First-principles data

When CaTiPb<sub>2</sub>O<sub>6</sub> (space group #99) (+1.5% biaxial strain in the (001) plane, other dimensions held) is calculated with HSE06, the computed smallest direct gap is 2.855 eV.